Calculated properties

AgAu8Zn5 (I-4), point defect Mg_Zn (site 1 of 2), 1 in 10 by r2SCAN+SOC => density of states within about 0.4 eV of the Fermi energy 0.271 states/eV per atom
L10 IrV (P4/mmm) by AM05 => density of states within about 0.4 eV of the Fermi energy 1.088 states/eV per atom